Formula	Symmetry	Case	lab value	Method	Remark	Calculated E_g (direct) [eV]
tetragonal YSc2InN4	P4/mmm	-	-	DFT-PBE	-	0.342
cubic BaSrHfSnO6	F-43m	-	-	GW (G0W0@PBE)	-	5.753
In5AlP5As	P3m1	+2.4% uniaxial strain along [1-100]	-	HSE03	-	1.009
C	Fd-3m	-	smallest direct gap 7.2 eV (diamond, 298 K)	WC	-	5.600
monoclinic scandium aluminate	C2/m	-	-	DFT-PBEsol	-	4.376
WSe2	-	sheet, +2% biaxial strain in its plane	-	DFT-PBE	-	1.445
Mn2P2S3Se3	Cm	-1.5% biaxial strain in the (001) plane, other dimensions held	-	PBE0	doubtful: the step to a band edge, which was taken from another method's bands, may not hold here	3.007
GeSi4C5	P3m1	-	-	optB88-vdW	-	3.432